First-principles data

According to PBEsol on rescaled r²SCAN geometries, cleavage through a sheet of Sn on Rh sites in the (111) plane of Rh [Fm-3m] (Γ_Sn = 4.0 nm⁻² (1 per 4 primitive 2D cells), cell charge q = 0, cleaved between atomic planes spaced by 2.19 Å) (remark: the same calculation in r2SCAN missed its lab check) has a change in the relaxed work of separation per Sn atom (its segregation energy from the crystal to the new surface, negative if it embrittles) of -1.33 eV and a relative change in the relaxed work of separation (from the pure crystal's) of -17.6 %.